First-principles data

amorphous InGaZnO4 of low density (5.53 g/cm³), In atom (bonded to 5 O at 2.05 to 2.30 Å), defect-free, quenched sample 6 by HSE06 on r2SCAN geometries (remark: such values missed their lab check, which had only other elements; a learned potential made the glass) -> ¹¹⁵In quadrupole coupling C_Q (eQV_zz/h) 204 MHz